Calculated properties

crystal & symmetry & theory & remark & result \\
\hline
tetragonal Pt$_2$InGa & P4/mmm & MACE-MPA-0 (machine-learned potential) & - & elastic constant C11 118.9 GPa; elastic constant C12 153.4 GPa; elastic constant C13 133.8 GPa; elastic constant C33 193.1 GPa; elastic constant C44 1.89 GPa \\
cubic PdPtGe & F-43m & PET-OMat-S (machine-learned potential) & - & elastic constant C11 153.6 GPa; elastic constant C12 154.9 GPa; elastic constant C44 38.14 GPa \\
FeRhCoSi & F-43m & PBEsol & doubtful: the cell is unstable against strain in DFT & elastic constant C11 195.7 GPa; elastic constant C12 244.3 GPa; elastic constant C44 86.95 GPa \\
tetragonal AcZn$_2$PAs$_4$ & I-42m & PET-OMat-S (machine-learned potential) & - & elastic constant C11 78.46 GPa; elastic constant C12 79.30 GPa; elastic constant C13 40.71 GPa; elastic constant C33 54.73 GPa; elastic constant C44 27.23 GPa; highest zone-centre vibration of the computed cell 377.6 cm⁻¹ \\
tetragonal In$_2$At$_3$ & I4$_1$/amd & PET-MAD-S 1.6 (machine-learned potential) & - & elastic constant C11 43.93 GPa; elastic constant C12 18.81 GPa; elastic constant C13 11.85 GPa; elastic constant C33 32.28 GPa; elastic constant C44 -2.07 GPa \\
trigonal AgSnGaF$_6$ & P312 & PET-MAD-S 1.6 (machine-learned potential) & - & elastic constant C11 91.25 GPa; elastic constant C12 94.06 GPa; elastic constant C13 51.69 GPa; elastic constant C33 58.31 GPa; elastic constant C44 20.18 GPa \\
tetragonal NiPdSn & I4/mmm & PBEsol & doubtful: the cell is unstable against strain in DFT & elastic constant C11 183.8 GPa; elastic constant C12 132.7 GPa; elastic constant C13 115.5 GPa; elastic constant C33 239.0 GPa; elastic constant C44 -16.38 GPa \\
tetragonal K$_2$HgSiS$_4$ & I-42m & PET-OMat-S (machine-learned potential) & doubtful: the cell is unstable against strain in DFT & elastic constant C11 31.53 GPa; elastic constant C12 27.80 GPa; elastic constant C13 20.88 GPa; elastic constant C33 64.69 GPa; elastic constant C44 -238.8 GPa \\
cubic PtCu$_2$Al & F-43m & MACE-MPA-0 (machine-learned potential) & - & elastic constant C11 145.5 GPa; elastic constant C12 157.2 GPa; elastic constant C44 84.15 GPa \\
rhombohedral CaMgTl$_2$Cl$_6$ & R-3 & MACE-MPA-0 (machine-learned potential) & - & elastic constant C11 31.10 GPa; elastic constant C12 30.36 GPa; elastic constant C13 18.02 GPa; elastic constant C33 38.05 GPa; elastic constant C44 -8.52 GPa \\
cubic KLi$_2$Sb & Fm-3m & SevenNet-l3i5 (machine-learned potential) & - & elastic constant C11 45.63 GPa; elastic constant C12 17.92 GPa; elastic constant C44 -6.03 GPa \\
tetragonal MnInSn & I4mm & MACE-MPA-0 (machine-learned potential) & doubtful: the cell is unstable against strain in DFT & elastic constant C11 65.95 GPa; elastic constant C12 36.81 GPa; elastic constant C13 41.60 GPa; elastic constant C33 59.68 GPa; elastic constant C44 -29.61 GPa \\
tetragonal Ag$_5$In & P4/mmm & PET-OMAD-S (machine-learned potential) & - & elastic constant C11 90.33 GPa; elastic constant C12 104.1 GPa; elastic constant C13 91.00 GPa; elastic constant C33 114.8 GPa; elastic constant C44 39.65 GPa \\
NaCdTeI & R3m & PET-OMAD-S (machine-learned potential) & doubtful: the cell is unstable against strain in DFT & elastic constant C11 13.82 GPa; elastic constant C12 46.06 GPa; elastic constant C13 13.24 GPa; elastic constant C33 32.90 GPa; elastic constant C44 -5.45 GPa \\
cubic Re$_3$Sn & Pm-3n & PET-OMAD-S (machine-learned potential) & doubtful: the cell is unstable against strain in DFT & elastic constant C11 446.4 GPa; elastic constant C12 193.8 GPa; elastic constant C44 -36.61 GPa \\
tetragonal KAgH$_3$ & I4/mmm & PET-MAD-S 1.6 (machine-learned potential) & - & elastic constant C11 57.58 GPa; elastic constant C12 9.64 GPa; elastic constant C13 6.14 GPa; elastic constant C33 51.08 GPa; elastic constant C44 24.11 GPa; highest zone-centre vibration of the computed cell 1519 cm⁻¹ \\